Calculated properties

Task: estimate the HSE03 result for a neutral cesium vacancy in tetragonal Br2 Cs2 I4 Nb1 (I4/mmm, No. 139) (simulation box of 36 atoms).
Answer: density of states within about 0.4 eV of the Fermi energy 0.435 states/eV per atom